DFT results

formula  case  method  remark  minimum segregation energy over all sites, relative to the most stable bulk Ir site (negative if bound) [eV]
Al solute at the Σ9 (114)[1-10] STGB in fcc Ir  solute coverage 0.8 atoms/nm²  DFT (PBEsol)  the same calculation in r2SCAN missed its lab check; a lower structure may exist  -0.42